Simulation summary

Q: What does PBEsol on rescaled r2SCAN geometries give for a substrate-free layer, 0.65 nm thick, parallel to the (11-20) plane of hexagonal molybdenum monophosphide (MoP) (space group P-6m2) (4 atomic layers thick, top surface covered by an ordered chlorine overlayer at 5.6 atoms nm⁻², T = 300 K, current ∥ [0001]) (remark: not checked against measurements; functionals differ widely on its moments; the adsorbed atoms are so close that they probably repel and overlap)?
A: The Sharvin conductance per unit width with EF shifted by -0.2 eV is 4.07 G₀/nm, the Sharvin conductance per unit width with EF shifted by -0.1 eV is 4.35 G₀/nm, the Sharvin conductance per unit width with EF shifted by +0.1 eV is 4.40 G₀/nm and the Sharvin conductance per unit width with EF shifted by +0.2 eV is 5.20 G₀/nm.

Q: What does r2SCAN+rVV10 give for the etch step (*O)2SiF2 + HF(g) + NH3(g) → (*O)SiF3 + *OH + NH3(g) (HF breaking the Si-O back bond, with NH3 as the proton's relay; once the site has reacted with 1 HF) on α-quartz SiO2(10-10) surface with 7.6 vicinal Si-OH groups per nm² (1.31 nm² surface cell) (remark: this method missed its lab check on barriers; a lower path may exist; a proton is already shared or passed in the adsorbed state)?
A: The reaction barrier measured from the adsorbed initial state is 1.02 eV.

Q: What does RPBE on r2SCAN+rVV10 geometries give for one Ca atom on a substrate-free 1H-WSe2 single layer with an isolated Se vacancy in the upper atomic plane of Se (remark: the same calculation in r2SCAN+rVV10 missed its lab check)?
A: The E_ads at the most favorable site, referenced to the isolated atom, positive for binding is 2.33 eV, the ΔETS for atom permeation, referenced to the gas-phase atom is 3.88 eV, the energy at the most stable site relative to an adatom on the pristine sheet is -2.28 eV and the transition-state energy of through-layer migration, adatom on the pristine layer as reference is 3.94 eV.

Q: What does r2SCAN with semicore states give for a Zn atom (bonded to 4 O at 1.93 to 2.10 Å) in a-GaZnO (Ga:Zn = 2:1) (no defects, quench #7) (remark: such values missed their lab check; a learned potential made the glass)?
A: The ⁶⁷Zn quadrupolar coupling constant C_Q is -19.7 MHz.

Q: What does RPBE-D3//r2SCAN+rVV10 give for adsorbed CF4 on clean GaAs(110) (molecular adsorbate, areal density 0.74 nm⁻²) (remark: the same calculation in r2SCAN+rVV10 missed its lab check)?
A: The E_ads (negative for stable adsorption) is -0.10 eV.

Task: estimate the PBEsol on r2SCAN geometries result for chromium diffusion by exchange with a vacancy in orthorhombic zirconium disilicide (ZrSi2) (space group Cmcm) (replacing Zr, paired with a vacancy on the Zr sublattice, axis lengths c < a < b) (remark: not checked against measurements; may not be converged with the cell's size).
Answer: solute–vacancy binding enthalpy at 0 K (positive when the pair is bound) 0.24 eV

Q: What does r2SCAN+rVV10 give for an antimony-on-germanium substitution in triclinic Ge4Se3S (space group P-1) (ordered alloy, host site 2i (neighbors: 1 × S, 2 × Se, ⟨d⟩ = 2.53 Å))?
A: The nearest-neighbour Sb–Se distance, charge state -1 is 2.68 angstrom and the Δr(Sb) from the lattice site, q = -1 is 0.44 angstrom.

Q: What does ωB97M-V/SMD//B3LYP-D4 give for the third transition state in the aqueous cleavage of the Si-Si bond of SiF-Si at a corner of a ten-atom cage cut from silicon and capped with H, as on a (111) face (a cluster model of silicon) by water (helped by NH3) (3 further explicit waters, etchant at 1 mol/L, associative path; at this point: H transfer)?
A: The intrinsic atomic orbital partial charge on the central silicon atom is 1.14 e and the IAO-derived partial atomic charge on the Si being displaced is -0.12 e.

Task: estimate the transition-state theory with Eckart tunneling on ωB97M-V//ωB97X-D3(BJ) result for the gas-phase protolysis WOCl4 + PH3 → WO(PH2)Cl3 + HCl (remark: this method missed its lab check on rates).
Answer: log10 of the ratio of reaction rate to collision rate at 100 °C in the high-pressure limit -14.7, log10 of the ratio of reaction rate to collision rate at 200 °C in the high-pressure limit -12.5, log10 of the ratio of reaction rate to collision rate at 300 °C in the high-pressure limit -11.0 and log10 of the ratio of reaction rate to collision rate at 400 °C in the high-pressure limit -10.0

Task: estimate the BEEF-vdW on rescaled rev-vdW-DF2 geometries result for P out-diffusion at the Mo/Si-terminated (110) face of tetragonal MoSi2 (1.9 P atoms/nm², from the most stable site 2.15–4.3 Å below the surface to the most stable surface site) (remark: not checked against measurements; metastable, as a structure with a displaced host atom lies over 1 eV lower; a lower route may have been missed; the saddle leads to a state with a displaced host atom; not the effective barrier, as the route passes a lower minimum that would trap the atom).
Answer: energy of the saddle point relative to the starting site, without zero-point energy 0.11 eV

Q: What does r2SCAN ΔSCF on r2SCAN+rVV10 geometries give for an N atom (in C8H19N2OW; bonded to C and W, and to Ga of the surface) of the adsorbed product of the step O-W(NtBu)2(NMe2)* + H2O → O-W(NtBu)2(OH)* + HNMe2 (earlier: W(NtBu)2(NMe2)2 binds at O-H and loses NMe2 as HNMe2) on amorphous InGaZnO4 surface with OH at an areal density of 6.9 nm⁻² (0.86 nm⁻² coverage) (remark: not checked against measurements; one small patch, and a learned potential made the glass; the surface is metastable, as it has a lower form; the product may have lower forms)?
A: The core-level N 1s binding-energy shift (relative to N bonded to C and W in gaseous W(NtBu)2(NMe2)2) is 0.04 eV, the initial-state part of the N 1s shift (relative to N bonded to C and W in gaseous W(NtBu)2(NMe2)2) is 0.84 eV and the final-state (screening) part of the N 1s shift (relative to N bonded to C and W in gaseous W(NtBu)2(NMe2)2) is -0.80 eV.

Q: What does HSE06-D3//r2SCAN+rVV10 give for adsorbed CHF3 on clean In0.5Ga0.5As(110) (molecular adsorbate, areal density 0.69 nm⁻²) (remark: the same calculation in r2SCAN+rVV10 missed its lab check; the alloy is an ordered stand-in)?
A: The E_ads (negative for stable adsorption) is -0.28 eV.

Q: What does TASK give for C on Si's site near the interface of nitrided SiO2 on 4H-SiC(11-20) (2.3 Å into the 4H-SiC from interface 1, at a site bonded to 3 C + 1 N) (remark: one site in one model; the same calculation in HSE06 missed its lab check)?
A: The E(0/-2) − EV in terms of the 4H-SiC valence band edge is 2.96 eV.

Q: What does PW6B95-D3(BJ)//ωB97X-D3(BJ) give for the reactant complex of the gas-phase abstraction Ir(EtCp)(CO)2 + O → Ir(cyclo[C(CH2CH2)CHCHCHCH])(CO)2 + OH (in the S = 1 spin state) (remark: not checked against measurements)?
A: The H(298 K) − ΣH(free reactants, 298 K) is -58.2 kJ/mol.

Q: What does rev-vdW-DF2 give for Ir(MeCp) adsorbed on Ir(111) precovered with 3.7 N per nm² (surface cell area 1.61 nm²) (remark: this method missed its lab check on clean surfaces)?
A: The ΔEf (vs. Ir(s), CH4(g), H2(g)) is 5.29 eV.

Task: estimate the r2SCAN result for the complex formed by a magnesium-on-hafnium substitution and a titanium-on-hafnium substitution in orthorhombic hafnium(IV) oxide (HfO2) (space group Pca21) (global-minimum configuration found for each charge state) (remark: the pair may not be bound; not checked against measurements).
Answer: charge-state -3 relaxation volume, Fermi level pinned to the valence band edge 3.5 Å3 and relaxation volume in charge state -3 with the Fermi level at the conduction band minimum -1.9 Å3

Q: What does DD-PBE0 on HSE06 geometries give for the complex formed by a nitrogen-on-oxygen substitution and a silicon-on-lanthanum substitution in hexagonal lanthanum sesquioxide (charge +3, spin 1/2, on the O site with 4 La at a mean 2.39 Å, about C1 symmetry, nucleus: Si with 3 O at 1.63 to 1.64 Å and 1 N at 1.82 Å, part of the defect, 1.82 Å from the atom with the most spin)?
A: The integrated spin magnetization in the atom's Voronoi volume is 0.006 electrons.

Q: What does r2SCAN+rVV10 give for a free-standing (111) film of 6 cation layers cut from monoclinic (P21/c) Hf0.5Zr0.5O2 (Hf and Zr in alternate planes, bare, doped with 1 Sr for Hf and 1 O vacancy per 49 Å² cell, dopants in the outermost cation layer) (remark: not checked against measurements; the k-mesh can miss a band edge)?
A: The ionization potential (IP) at the face nearest the dopants is 6.64 eV, the ionization energy at the surface far from the dopants is 7.10 eV, the EA (surface nearest the dopants) is 2.45 eV, the electron affinity of the far surface is 2.91 eV and the theoretical VBM–CBM gap (counting any surface states) is 4.19 eV.

Q: What does r2SCAN+rVV10//rev-vdW-DF2 give for the reaction CH3CH2OH* → CH3CH2O* + H* on Ru(0001) precovered with 1.3 cod per nm² (1.59 nm² cell, cod: 1,5-cyclooctadiene) (remark: the same calculation in rev-vdW-DF2 missed its lab check on clean surfaces' barriers)?
A: The reaction barrier measured from the adsorbed reactant is 0.60 eV and the reverse activation barrier from the separately adsorbed products is 1.43 eV.

Task: estimate the BEEF-vdW on rev-vdW-DF2 geometries result for an ordered monolayer of the thiol C6H6S (R-SH → RS* + H*, R = phenyl, H* on a surface anion) on bare tetragonal SrTiO3(001), TiO2-ended (remark: not checked against measurements; a small difference, which magnifies errors; at one density or more, not every molecule is bonded to the surface; at one density or more, protons moved, so the layer isn't quite the equation's product).
Answer: ΔE_rxn per additional molecule for a coverage change from 3.30 to 4.95 nm⁻² (exothermic if negative) -0.6 eV

Task: estimate the RPBE//r2SCAN+rVV10 result for the etch step (*N)2Si(OH)2 + H2O(g) → (*N)Si(OH)3 + *NH (H2O breaking the Si-N back bond; once the site has reacted with 1 H2O) on amorphous Si3N4 slab bearing 4.3 NH2 and 4.3 NH per square nanometer of surface (Si site, starting coordination 2 O (1.65, 1.66 Å) + 2 N (1.74, 1.74 Å), rupture of the 1.74 Å bond, lateral cell area 1.16 nm²) (remark: not checked against measurements; its edge-sharing tetrahedra may be unusually reactive; one patch of a glass that a learned potential made; one site of one small amorphous model; the surface is metastable, as it has a lower form).
Answer: relative energy of the product (separated reactants = 0) -0.04 eV

Task: estimate the LAK on r2SCAN geometries result for MgZnO2 (Pmc21) with Ga on 6.25% of the Mg sites (1.3×10²¹ cm⁻³) (ordered alloy, periodic array of neutral dopants, at the undoped r2SCAN lattice, no spin-orbit coupling) (remark: the same calculation in HSE06 missed its lab check).
Answer: Fermi level position above the VBM 3.803 eV, optical band gap widening 0.961 eV, m*_opt (electrons) 0.509 m0 and bare plasma energy 1.89 eV

Task: estimate the r2SCAN+rVV10 result for Hf0.5Zr0.5O2:(Y,P) in the polar Pca2₁ phase, on 3.12% and 3.12% of cation sites respectively (stress-free, one SQS (Hf15Zr15YPO64), homogeneous switching, polar layers become spacers and spacers become polar) (remark: this method missed its lab check; another path to the same state is lower; real films switch at far lower fields).
Answer: forward intrinsic coercive field (maximum-slope estimate from the switching path) 15.1 MV/cm and intrinsic coercive field from max. dE/dP along the path, backward switching 9.6 MV/cm

Q: What does r2SCAN give for a zinc-on-dysprosium substitution in C-type dysprosium sesquioxide (Wyckoff 8a site, 6-fold coordinated by O, mean neighbour distance 2.28 Å) (remark: this charge state isn't settled)?
A: The nearest-neighbour Zn–O distance, charge state +1 is 2.15 angstrom and the Δr(Zn) from the lattice site, q = +1 is 0.00 angstrom.